First-principles data

We ran r²SCAN on Rb3Ga2As2 [Immm] (wavelength: 1550, thickness: 10) and found that its reflectivity difference ΔR between polarisations at λ = 1550 nm is 31 points.